- a-GaZnO (Ga:Zn = 1:2), O atom (neighbours Ga at 1.79 Å (which has 4 O), Zn at 1.93 Å (4 O), Zn at 1.97 Å (4 O)), quenched sample no. 3, free of defects, convolved with a 1 eV broadening function, energies calibrated on the observed peak of ZnO: r2SCAN with half a core hole (remark: not checked against measurements; a learned potential made the glass) peak cross-section of the O K-edge absorption (the only peak) 1.27 Mb